DFT results

We ran r²SCAN-L on Bi substituting for Nb (site 2 of 2) in Nb2TiSiC4 [P3m1] (1 in 8) and found that its N(E) within ~0.4 eV of EF is 0.412 states/eV per atom.

When trigonal InMnVF6 [P312] is calculated with PET-OMat-S (machine-learned potential) (remark: without LO-TO splitting), the top zone-centre optical mode is 464 1/cm.

We ran PET-OMat-S (machine-learned potential) on orthorhombic KNaPdS2 [Cmc2_1] and found that its average volume per atom is 23.0 Å^3/atom.

We ran rVV10 on an isolated sheet of triclinic NbReS4 [P-1] (1L nanosheet) and found that its IP is 6.00 eV.